DFT results

Task: estimate the HSE06+D3 result for GeTe2S8O18F6 [P-1].
Answer: net magnetic moment μ 0.0 Bohr magnetons per atom

Task: estimate the r²SCAN result for Li2Cu9NiGa4S16 [Pm, #6].
Answer: cell volume per atom 18 Å³/atom

Task: estimate the r²SCAN result for the (010) surface of Ca3WO6 [P21/c].
Answer: specific surface energy 1.1 J m-2

Q: What does r²SCAN, for the best-conducting or the mean polarisation give for VRuRh6Ir [Fmm2, #42]?
A: The lowest plasmon energy ħω_p (highest-conductivity or averaged polarization) is 9.45 eV.

Q: What does r²SCAN give for a CdSc2O4(001) slab [Cmcm, #63]?
A: The specific surface energy is 1.2 J m-2.

Task: estimate the anisotropic Eliashberg theory in r²SCAN result for Mo3C2 [C2/m].
Answer: anisotropic Eliashberg T_c (r2SCAN) 21.0 K
As measured, Mo3C2 (complex hexagonal, P63/mmc) has a superconducting temperature of 8 K (transition midpoint).

Q: What does r²SCAN give for TlCuCd2Sb2S6 [I-42m, #121]?
A: The compression modulus is 29 GPa.

Q: What does r²SCAN give for LiGa2Ge2 [I-42d, #122]?
A: The ρ is 4.90 g/cm³, the energy relative to competing phases is 46 meV/atom, the energy of cohesion is 3.16 eV per atom and the density of states at the Fermi energy is 0.34 per eV per atom.

Task: estimate the r²SCAN result for a SiC(10-11) slab [P-3m1, #164].
Answer: specific surface energy 2.9 J m-2
Experimentally, SiC (hexagonal, P63mc) has a mean surface energy of 3 J/m².

Q: What does r²SCAN give for perovskite LuGaO3 [Pnma]?
A: The lattice thermal conductivity along the most conductive direction at 300 K (BTE, r2SCAN) is 6.46 W/(m K).

Q: What does r²SCAN give for NpNbO6 [P-1, #2] (nonmagnetic calculation)?
A: The formation energy per atom is -2.7 eV per atom.

Task: estimate the r²SCAN result for Sc2Hf5N8 [Immm, #71].
Answer: net magnetic moment μ 0.0 Bohr magnetons per atom

Task: estimate the r²SCAN result for famatinite Cu3SbS4 [I-42m].
Answer: ρ 4.72 g/cm³, energy relative to competing phases 15 meV/atom, energy of cohesion 3.57 eV per atom and density of states at the Fermi energy 0.12 per eV per atom
Measurements on it find a density of 4.687 g/cm³ (famatinite, 299 K, X-ray density).

Q: What does PBE0 give for cubic CaF2?
A: The ε(0) is 8.
Experimentally, it has a static permittivity of 6.8 (at 100 kHz).

Q: What does PBEsol give for Hf5Mo3O [P4/mmm, #123]?
A: The net magnetic moment μ is 0.0 Bohr magnetons per atom.

Q: What does r²SCAN give for Li2PtO3 [Fddd]?
A: The net magnetic moment μ is 0.0 Bohr magnetons per atom.

Task: estimate the r²SCAN+rVV10 result for Pb6CdTe7 [R-3, #148].
Answer: cell volume per atom 33 Å³/atom

Task: estimate the G0W0 with spin-orbit coupling result for ZnBeTe2 [I-42d, #122].
Answer: calculated energy band gap 2.9 eV

Task: estimate the DD-RSH-CAM with spin-orbit coupling result for SnV2O7 [Pa-3, #205].
Answer: calculated energy band gap 6.3 eV

Task: estimate the TASK result for GeSbSe [Pnna, #52].
Answer: calculated difference between the minimum direct gap and the fundamental gap with the TASK functional 0.03 eV

Q: What does r²SCAN give for ZnSc8Hf6N15 [C2/m]?
A: The variation of reflectance R with polarisation at 633 nm is 3 points and the CIELAB a* − b* is 69.

Q: What does r²SCAN give for the (112) surface of SrAg2Si2 [I4/mmm]?
A: The work function Φ is 3.9 eV.

Task: estimate the PBEsol result for Sc4AsSe3 [I4/mmm, #139].
Answer: ρ(300 K) for 8 nm × 8 nm wire 29.8 micro-ohm cm

Q: What does r²SCAN+rVV10 give for a CuInP2Se6(0001) slab [P-31c, #163]?
A: The specific surface energy is 0.1 J m-2.